Calculated properties

compound & space group & case & theory & vacuum work function [eV] \\
\hline
Hf5CuSb3 & P63/mcm & (10-10) surface & r2SCAN & 4.2 \\
orthorhombic As$_{2}$In$_{2}$Rb$_{3}$ & Immm, No. 71 & (0 1 7) surface plane & r²SCAN+rVV10 & 2.5 \\
Fe7Co4Ga & P-1 & (12-1) surface & r2SCAN & 4.8 \\
orthorhombic NOTi$_{4}$ & Fdd2, No. 43 & (1 1 0) surface plane & r2SCAN & 3.6 \\
orthorhombic Cu$_{2}$RhZr & Pmmn, No. 59 & (0 1 1) surface plane & r²SCAN+rVV10 & 4.5 \\
tetragonal MoTa$_{8}$ & I4/mmm, No. 139 & (3 0 1) surface plane & r2SCAN & 4.8 \\
orthorhombic Ba$_{6}$Bi$_{3}$O & Cmc2$_{1}$, No. 36 & (1 1 0) surface plane & r²SCAN+rVV10 & 2.6 \\
RhPt3Bi8 & P2/m & (110) surface & r²SCAN+rVV10 & 4.5 \\